First-principles data

When an O vacancy (charge +2; 5.5 Å into the amorphous HfO2 from the interface; nearest its centre are O at 2.1 Å, Hf at 2.2 Å and Hf at 2.3 Å) in a stack of amorphous HfO2 on amorphous SiO2 is calculated with PBEsol on HSE06 geometries (remark: atoms' shifts narrowly missed their lab check; one small model of the interface), the initial-state O 1s binding-energy shift caused by the defect (one atom 2.6 Å from the defect's centre) is 0.50 eV, the initial-state O 1s binding-energy shift caused by the defect (one atom 2.7 Å from the defect's centre) is 0.72 eV, the initial-state O 1s binding-energy shift caused by the defect (mean over 2 atoms 3.0 Å from the defect's centre) is 0.24 eV, the initial-state O 1s binding-energy shift caused by the defect (mean over 2 atoms 3.1 Å from the defect's centre) is 0.33 eV, the initial-state O 1s binding-energy shift caused by the defect (one atom 3.6 Å from the defect's centre, the lower in value of 2 sorts there) is 0.16 eV and the initial-state O 1s binding-energy shift caused by the defect (one atom 3.6 Å from the defect's centre, the higher in value of 2 sorts there) is 0.48 eV.
When an O vacancy with added N (charge +3; spin moment 2 μB; 2.7 Å into the amorphous InGaZnO4 from the interface; nearest its centre are N at 0.0 Å, O at 1.2 Å and Ga at 2.0 Å) in a stack of amorphous Al2O3 on amorphous InGaZnO4 is calculated with PBEsol on HSE06 geometries (remark: atoms' shifts narrowly missed their lab check; one small model of the interface; includes a wider rearrangement of the stack; atoms move off their sites), the initial-state O 1s binding-energy shift caused by the defect (one atom 3.4 Å from the defect's centre) is 0.41 eV, the initial-state O 1s binding-energy shift caused by the defect (one atom 3.5 Å from the defect's centre) is 0.38 eV, the initial-state O 1s binding-energy shift caused by the defect (one atom 3.6 Å from the defect's centre) is 0.08 eV and the initial-state In 3d binding-energy shift caused by the defect (one atom 3.7 Å from the defect's centre) is 0.38 eV.
When a regular Si-Si bond with added H (charge -1; 0.5 Å into the Si from the interface; nearest its centre are Si at 0.7 Å, O at 1.2 Å and O at 1.9 Å) in a stack of atomistic model 3 of SiO2 on the (001) surface of silicon is calculated with PBEsol on HSE06 geometries (remark: atoms' shifts narrowly missed their lab check; one small model of the interface; the passivant doesn't stay bonded at the defect; the named bond stays whole, and another breaks), the initial-state O 1s binding-energy shift caused by the defect (one atom 3.4 Å from the defect's centre) is -0.48 eV, the initial-state O 1s binding-energy shift caused by the defect (one atom 3.6 Å from the defect's centre) is -0.41 eV, the initial-state Si 2p binding-energy shift caused by the defect (one atom 3.8 Å from the defect's centre) is -0.44 eV, the initial-state O 1s binding-energy shift caused by the defect (one atom 4.0 Å from the defect's centre) is -0.24 eV, the initial-state Si 2p binding-energy shift caused by the defect (one atom 4.1 Å from the defect's centre) is -0.86 eV and the initial-state Si 2p binding-energy shift caused by the defect (mean over 2 atoms 4.5 Å from the defect's centre, the lower in value of 2 sorts there) is -0.25 eV.
When a Si dangling bond (backed by two C and one N) (charge -1; 0.4 Å into the 4H-SiC from the interface; nearest its centre are Si at 0.0 Å, N at 1.9 Å and C at 2.1 Å) in a stack of nitrided SiO2 film on a 4H-SiC(11-20) substrate is calculated with PBEsol on HSE06 geometries (remark: atoms' shifts narrowly missed their lab check; one small model of the interface), the initial-state O 1s binding-energy shift caused by the defect (one atom 3.6 Å from the defect's centre) is -0.44 eV.
We ran PBEsol on r2SCAN geometries on an O vacancy (3.9 Å into the orthorhombic Hf0.5Zr0.5O2 from the electrode's outer plane that the polarization points away from; nearest its centre are O at 2.0 Å, O at 2.1 Å and O at 2.1 Å) in a stack of orthorhombic Hf0.5Zr0.5O2 between W(001) electrodes with 6.0 more O per nm² (remark: atoms' shifts narrowly missed their lab check; one small model of the interface; the stack has a lower, rebuilt form; includes a wider rearrangement of the stack) and found that its initial-state O 1s binding-energy shift caused by the defect (one atom 2.6 Å from the defect's centre) is 0.02 eV, its initial-state O 1s binding-energy shift caused by the defect (mean over 2 atoms 2.8 Å from the defect's centre, the lower in value of 2 sorts there) is 0.00 eV, its initial-state O 1s binding-energy shift caused by the defect (one atom 2.8 Å from the defect's centre, the higher in value of 2 sorts there) is 0.05 eV, its initial-state O 1s binding-energy shift caused by the defect (one atom 2.9 Å from the defect's centre, the lower in value of 2 sorts there) is 0.07 eV, its initial-state O 1s binding-energy shift caused by the defect (one atom 2.9 Å from the defect's centre, the higher in value of 2 sorts there) is 0.22 eV and its initial-state O 1s binding-energy shift caused by the defect (one atom 3.0 Å from the defect's centre) is -0.02 eV.